HSE gives Ti_Al-Ca_Al in wurtzite AlN (charge +1, spin 1/2, about C1 symmetry, nucleus: N with 4 Al at 1.85 to 1.90 Å, 2.77 Å from the atom with the most spin) a ¹⁴N isotropic hyperfine coupling constant of 4.23 MHz, a ¹⁴N anisotropic hyperfine constant b (A∥ = a + 2b) of 3.68 MHz, a CQ(¹⁴N) of -0.09 MHz, a net unpaired spin inside the atomic Voronoi polyhedron of 0.064 electrons, a spin-up minus spin-down s occupation in the atom's PAW sphere of 0.002 electrons and a p contribution to the site's PAW-sphere spin magnetisation of 0.048 electrons.
r²SCAN on HSE06 geometries predicts that the Ru_Ga defect in α-GaN (charge -1, spin 2, about Cs symmetry, nucleus: N with 3 Ga at 1.90 Å and 1 Ru at 2.13 Å, 2.13 Å from the atom with the most spin) (remark: the ground state is unsure; in a test radical the isotropic part was over 25% off the all-electron value) has a ¹⁴N isotropic hyperfine coupling constant of 5.74 MHz and a ¹⁴N anisotropic hyperfine constant b (A∥ = a + 2b) of 0.75 MHz.
PBEsol on HSE06 geometries predicts that C_B-Al_B in hexagonal BN (at the measured lattice, charge 0, spin 1/2, about C1 symmetry, nucleus: N with 1 C at 1.40 Å and 2 B at 1.43 to 1.46 Å, 1.4 Å from the atom with the most spin) has a ¹⁴N isotropic hyperfine coupling constant of -1.38 MHz, a ¹⁴N anisotropic hyperfine constant b (A∥ = a + 2b) of 1.48 MHz, a CQ(¹⁴N) of 1.92 MHz and a net unpaired spin inside the atomic Voronoi polyhedron of 0.035 electrons.